Simulation summary

At the G0W0@r2SCAN + r2SCAN relaxation energies level, the point defect Ta_Al in Al7BN8 (Cm, No. 8) (an ordered alloy, on the 4b site with 4 N neighbours at a mean 1.90 Å) (remark: spin-orbit coupling matters here, and is left out; less sure for a partly filled d or f shell; a charge may not be stable; the carriers may be the host's own; the host's gap may be too narrow; not converged with the cell's size; not checked against measurements) shows a (-1/-3) thermodynamic transition level above the valence band edge of 5.35 eV.

According to transition-state theory on HSE06-D3(BJ)//r2SCAN+rVV10, the reaction Mo(CO)6 → Mo(CO)5* + CO at a full inhibitor layer of 2,2,6,6-tetramethyl-3,5-heptanedione (enol) (bound by Hthd + OH* → C11H19O2* + H2O; 1.4 per nm²), less one molecule per cell, on OH-terminated amorphous SiO2 (4.1 OH nm⁻²) (1.45 nm² cell, gas at 10 Pa) (remark: not checked against measurements; from a constrained structure, not a true saddle; one patch of a glass that a learned potential made; the slab has a lower form; with estimated vibrations) has an Arrhenius activation energy referenced to the adsorbed state at 250 °C of 1.50 eV, a log10 of the rate constant from the adsorbed state in s⁻¹ at 250 °C of -2.3, a log kb (base 10, backward reaction, s⁻¹) at 250 °C of 5.1 and a log10 of the fraction of impinging molecules that react at 250 °C of -11.0.

At the LDA on r2SCAN+rVV10 geometries level, N in place of O at the 180° domain wall on (100) in tetragonal PbTiO3 (with a and b clamped to SrTiO3, charge -1, defect at (0.5, 0.5, 0) of the non-polar parent's cell, one defect per 65 Å² of wall, wall moving held flat) (remark: not checked against measurements; uncorrected for its images' field, which can attract the wall; may not be converged with the cell's length) shows a ΔE‡ of the domain-wall step through the defect, easier direction of 0.253 eV, a domain-wall step barrier through the defect, harder direction of 0.253 eV, an Ea for domain-wall motion past the defect (overall, easy direction) of 0.521 eV and an overall barrier to wall passage through the defect, higher-barrier direction of 0.523 eV.

According to r2SCAN+rVV10//rev-vdW-DF2, the elementary step Al(CH3)2Cl* → Al(CH3)2* + Cl* over Al/Ni-terminated NiAl(110) with 12.8 Al adatoms per nm² (0.94 nm² cell) (remark: the same calculation in rev-vdW-DF2 missed its lab check on clean surfaces' barriers; further bonds break past the saddle) has an ETS − EIS, with the adsorbed reactant as initial state of 0.36 eV, a transition-state energy referenced to the vapour-phase reactant of -0.89 eV and a change in apparent activation energy relative to the clean surface, both measured from the gas phase of 0.27 eV.

According to HSEsol, the (F_O + N_O) complex in monoclinic ZrO2 (in its lowest form at each charge) (remark: the supercell may bias an open shell's anisotropy; unreliable, as a carrier is only weakly bound; not checked against measurements) has a lowest principal value of the force dipole tensor at defect charge q = -1, Fermi level at the top of the valence band (positive when it dilates the crystal) of 2.5 eV, a second-largest principal value of the elastic dipole tensor Pij at q = -1 with the Fermi level at the valence band edge (positive sign for expansion) of 3.0 eV and a most positive principal value of the elastic dipole tensor for charge state -1, Fermi level pinned at the VBM (positive for an expansive defect) of 10.1 eV.

At the RPBE//rev-vdW-DF2 level, MoH2(EtCp)2 adsorbed on Mo(110) (remark: the same calculation in rev-vdW-DF2 missed its lab check) shows an adsorption energy, with more negative values meaning stronger binding of -2.17 eV and a ΔEf (vs. Mo(s), CH4(g), H2(g)) of 13.96 eV.

According to transition-state theory on rev-vdW-DF2//r2SCAN+rVV10, the reaction Hf(NO3)4 → HfN4O12* (with its ring open) at a full inhibitor layer of acetic acid (bound by AcOH → C2H3O2* + ½ H2; 7.6 per nm²) on bare ruthenium(0001) (1.57 nm² cell, gas at 10 Pa) (remark: not checked against measurements; a product has no bond to the surface, and might desorb; an inhibitor lifts off the surface, over an unknown barrier; includes a rearrangement of the surface; the inhibitors move aside, over an unknown barrier; with estimated vibrations) has a log kb (base 10, backward reaction, s⁻¹) at 250 °C of -6.2.

According to RPBE-D3//r2SCAN+rVV10, CH4 adsorbed on the clean, buckled-dimer Si(100)-p(2×2) surface (coverage 0.85 per nm², intact) (remark: the same calculation in r2SCAN+rVV10 missed its lab check) has an Ead (negative values indicate attraction to the surface) of -0.17 eV.